DFT results

Formula & Symmetry & System & Theory & Calculated bandgap energy [eV] \\
\hline
SrCaAu2Ga2 & P-3m1 & +0.75% uniaxial strain along [1-100] & r²SCAN & 0.00 \\